Calculated properties

| Formula | Space group | Theory | Remark | Polycrystalline transverse sound velocity [km s⁻¹] | Elastic-constant Debye temperature T_D [K] |
|---|---|---|---|---|---|
| HgZn4Se3Te2 | Imm2 | DFT-PBEsol | - | 1.926 | 217.6 |
| InB6P7 | Imm2 | DFT-PBEsol | - | 5.328 | 746.6 |
| Ru2Ni4Al3Ge3 | I4/mmm | DFT-HSE06 | - | 2.963 | 428.2 |
| Pb3HgSeTe3 | Amm2 | HISS | - | 1.403 | 144.3 |
| K₂Na₂Cd₄Bi₃As | #107 | PET-OMat-S (machine-learned potential) | - | 0.822 | 87.38 |
| Rb2YScS4 | P2/m | DFT-PBEsol | - | 2.903 | 328.0 |
| Ba2Ca2Au4As3P | Cm | DFT-PBEsol | - | 2.084 | 240.8 |
| NiPdO₂ | #98 | PET-OMAD-S (machine-learned potential) | - | 2.434 | 369.2 |
| La₂TaNb₃Ru₆ | #107 | DFT-PBEsol | - | 2.339 | 300.5 |
| CaMg₃H₄As₄ | #3 | DFT-r2SCAN | doubtful: it relaxed to a cell whose proportions differ from the given one's by over 8% | 2.124 | 262.2 |
| Sr2MgCd3In2Sn2 | C2 | PET-OMAD-S (machine-learned potential) | - | 1.835 | 203.7 |
| La₄Ti₂MgZnN₂ | #139 | DFT-PBEsol | - | 2.694 | 318.7 |